Simulation summary

rev-vdW-DF2 gives the AlBrCl* → AlCl* + Br* step on Al-terminated D0₂₃-ZrAl$_{3}$(110) (remark: this method missed its lab check) an E$_{a}$ from the adsorbed reactant of 0.20 eV.